Simulation summary

tantalum molybdenum nitride (TaMoN) in P4/nmm; DFT (r2SCAN); energy released in the reaction with solid sulfur 1.49 eV per S atom; first-stage gravimetric S uptake capacity 22.0 %
CeCuIn in P-62m; DFT (r2SCAN); energy released in the reaction with solid sulfur 4.27 eV per S atom; first-stage gravimetric S uptake capacity 3.2 %